Formula	Space group	System	Theory	Distance between Nb and its nearest neighbor N in the -2 charge state [Å]	Nb displacement from the ideal lattice site, charge state -2 [Å]
silicon carbodiimide nitride (Si2CN4)	Aea2	Nb on the Si site (Nb_Si)	HSE06	1.90	0.78